amorphous SiO2 with 4.1 OH per nm², etch step (*O)2SiF2 + MeOH(g) → (*O)SiF2(OCH3) + *OH (MeOH breaking the Si-O back bond; once the site has reacted with 1 HF), at the Si that starts bonded to F at 1.57, F at 1.58, O at 1.59 and O at 1.61 Å, whose 1.61 Å bond breaks, 1.45 nm² cell / HSE06-D3(BJ)//r2SCAN+rVV10 with a ωB97M-V cluster correction (remark: r2SCAN+rVV10 missed its lab check on barriers; a higher saddle may lie on the way; one patch of a glass that a learned potential made; one site of one small amorphous model; the surface is metastable, as it has a lower form) / barrier height ΔE‡ above the adsorbed pre-reaction complex 1.64 eV / transition-state energy minus the sum of the isolated reactant energies 0.80 eV / energy barrier for the reverse reaction 1.17 eV
otherwise clean Si(001)-2×1 with rebonded SB steps, reaction Br* + H* → HBr(g) (recombinative desorption) at two neighbouring rebonded atoms at a step's foot (Si-Br and Si-H), 4.73 nm² cell / r2SCAN+rVV10 (remark: this method missed its lab check on barriers; a structure isn't fully relaxed; no saddle was found; other bonds change too; the steps were kept buckled, though a level form with spins is lower in some methods) / energy barrier 3.20 eV